Calculated properties

a-SiO₂ terminated by OH at an areal density of 4.1 nm⁻², band of the symmetric C-H stretch of CH3 bonded to Si (2 modes per cell) at the reacting site before the step O-H* + O-SiMe2(NMe2)* → (O)2SiMe2* + HNMe2 (earlier: SiMe2(NMe2)2 binds at O-H and loses NMe2 as HNMe2), slab model with a cell area of 1.5 nm²
functional: rev-vdW-DF2
remark: one small patch, and a learned potential made the glass
mean length of the bonds involved in the stretch: 1.103 angstrom

Si(100)-(2×1), with one H on each dimer atom, band of the symmetric C-H stretch of CH3 bonded to C (one mode per cell) at the reacting site after the step Si-H* + Si(nPr)Cl3 → Si-Si(nPr)Cl2* + HCl, 1.2 nm² cell
functional: PBEsol
remark: the product may have lower forms
mean length of the bonds involved in the stretch: 1.104 angstrom